Calculated properties

## CsCaCl₃ [Cmmm], Lu_Ca defect, -1.5% biaxial strain in the (110) plane (indexed on the ordered cell), 1 in 6
r2SCAN meta-GGA results
remark: doubtful
total magnetic moment per cell: 0.920 μ_B

## LaCuOTe [P4/nmm], neutral Hᵢ defect, 32-atom host supercell
DFT (PBE) results
total magnetic moment per cell: 1 μ_B
largest single-site spin moment (m_max): 0.143 μ_B

## LaYO₃ [P3m1], Ti_Y defect, 25% Ti doping, -1.2% biaxial strain in the (0001) plane
rSCAN results
total magnetic moment per cell: 1 μ_B
largest single-site spin moment (m_max): 0.388 μ_B

## MgGeN₂ [R3m], C_N defect (next to 1 Ge), 1 in every 32 substituted
DFT-LDA results
remark: doubtful: the moment doesn't fit the electron count, so bands are partly filled on this k-mesh
total magnetic moment per cell: 1.25 μ_B
largest single-site spin moment (m_max): 0.722 μ_B

## CsKAs2F12 [P-1], Si substituting for As, 25% Si
DFT (PBEsol) results
total magnetic moment per cell: 1 μ_B
largest single-site spin moment (m_max): 0.159 μ_B

## SnGeO₄ [Pmn2₁], neutral Vac_Ge defect, 24-atom host supercell
DFT-LDA results
total magnetic moment per cell: 3.946 μ_B
largest single-site spin moment (m_max): 0.592 μ_B

## In₅GaAs₅Sb [P3m1], neutral Vac_Ga defect, 48-atom host supercell
DFT (PBEsol) results
remark: doubtful
total magnetic moment per cell: 1 μ_B

## CaLaAlO₄ [I4mm], neutral Vac_Ca defect, 35-atom host supercell
rSCAN results
remark: doubtful
total magnetic moment per cell: 2 μ_B

## WMoSe₄ [P1̄], Sb_Mo defect, 1 in every 4 substituted
PBE+D3(BJ) results
remark: doubtful
total magnetic moment per cell: 1 μ_B

## K₂SbNbO₆ [Amm2], N_O defect (next to 2 Nb), 16.7% N doping
DFT-LDA results
total magnetic moment per cell: 1 μ_B
largest single-site spin moment (m_max): 0.575 μ_B

## SiO2 [Ima2], N substituting for O (site 3 of 3), 4.17% N
PBE+D3(BJ) results
total magnetic moment per cell: 1 μ_B
largest single-site spin moment (m_max): 0.287 μ_B

## SrHfSb₂Te₂ [Pmm2], neutral Hfᵢ defect, -0.75% biaxial strain in the (100) plane of the ordered structure, 24-atom supercell
DFT (PBEsol) results
remark: doubtful
total magnetic moment per cell: 0.432 μ_B
largest single-site spin moment (m_max): 0.053 μ_B

## TiSi₅C₆ [P3m1], N_C defect (site 6 of 6), 16.7% N doping
DFT (PBEsol) results
remark: doubtful
total magnetic moment per cell: 0.380 μ_B
largest single-site spin moment (m_max): 0.234 μ_B

## Ca₂AsH [P4/mmm], Ge_As defect, 1 in every 8 substituted
r2SCAN meta-GGA results
remark: doubtful
total magnetic moment per cell: 0.333 μ_B
largest single-site spin moment (m_max): 0.104 μ_B

## Lu2CdS4 [Fd-3m], neutral Lu vacancy, 28-atom cell
DFT (PBE) results
remark: doubtful: the moment doesn't fit the electron count, so bands are partly filled on this k-mesh
total magnetic moment per cell: 2.202 μ_B
largest single-site spin moment (m_max): 0.233 μ_B

## CuInF₄ [C2/m], Ti_In defect, 1 in every 5 substituted
RPBE results
remark: doubtful: the moment doesn't fit the electron count, so bands are partly filled on this k-mesh
total magnetic moment per cell: 0.559 μ_B
largest single-site spin moment (m_max): 0.573 μ_B

## SnSi₇Ge₈ [I4̄m2], neutral Hᵢ defect, 32-atom host supercell
r2SCAN+D3(BJ) results
remark: doubtful
total magnetic moment per cell: 0.322 μ_B
largest single-site spin moment (m_max): 0.038 μ_B

## Hf3ZrO8 [P2/m], neutral Hf vacancy (site 2 of 2), 24-atom cell
TPSS results
total magnetic moment per cell: 3.999 μ_B
largest single-site spin moment (m_max): 0.587 μ_B

## InBiC₃N₆ [R3c], Si_Bi defect, 1 in every 4 substituted
PBE+D3 results
remark: doubtful
total magnetic moment per cell: 0.124 μ_B
largest single-site spin moment (m_max): 0.048 μ_B

## Al₄As₃P [P4̄3m], neutral Al_P defect, 64-atom host supercell
DFT (PBE) results
total magnetic moment per cell: 2 μ_B
largest single-site spin moment (m_max): 0.183 μ_B

## MgO, Au_Mg defect, 6.25% Au doping
DFT-LDA results
total magnetic moment per cell: 1 μ_B
largest single-site spin moment (m_max): 0.459 μ_B

## NiBr₂, Te_Br defect in a sheet, 1 in every 24 substituted
DFT-LDA results
total magnetic moment per cell: 23 μ_B
largest single-site spin moment (m_max): 1.305 μ_B

## galaxite (MnAl₂O₄), neutral Vac_Mn defect, 28-atom host supercell
DFT (PBE) results
remark: doubtful: the moment doesn't fit the electron count, so bands are partly filled on this k-mesh
total magnetic moment per cell: 5.255 μ_B
largest single-site spin moment (m_max): 3.636 μ_B

## GeSb2Se4, As substituting for Se (site 4 of 4) in a sheet, 1 in 16
vdW-DF-C09 results
remark: doubtful
total magnetic moment per cell: 0.274 μ_B
largest single-site spin moment (m_max): 0.039 μ_B